rev-vdW-DF2 predicts that CH2CHI(ads) on Rh(111) (remark: some starts fell apart, so it may be short-lived) has a minimum adsorbate–surface C–Rh distance of 2.00 angstrom, a minimum adsorbate–surface I–Rh distance of 2.65 angstrom, a maximum C-H bond length within the adsorbate of 1.10 angstrom, a C–C bond length in the adsorbate of 1.42 angstrom and a d_C–I of the adsorbed species of 2.30 angstrom.